DFT results

When a ScB2N3(100) slab in C2/m, monoclinic (10.6 Å film) is calculated with PBE, the surface energy is 0.25 J/m².
When a neutral Y-on-La antisite in LaYAl2O6 in R32 (40-atom cell) is calculated with PBE0@PBE, the calculated widest gap near the Fermi level is 7.555 eV and the calculated gap between filled and empty levels is 7.555 eV.
We ran LDA on a BaBiO2Cl(100) slab in Cmcm, orthorhombic (5.8 Å film) and found that its electron affinity is 3.96 eV.
We ran LDA on Cu3TaS2Te2 in Cmm2, orthorhombic and found that its mean electron mass is 0.92 electron masses.
When ZrTiNbN3 in I4mm is calculated with PBEsol, the lattice constant a is 3.109 Å and the lattice constant c is 13.16 Å.
When Na3Y3Se5S in Cm is calculated with PBEsol, the energy of formation is -1.75 eV per atom.
When B4N3P in Cm, monoclinic is calculated with PBEsol (remark: doubtful: it includes the strain energy of another functional's geometry), the energy of formation is -0.71 eV per atom.
We ran HSE06@PBE on a nanosheet of Ge2SSe and found that its electron affinity is 2.99 eV.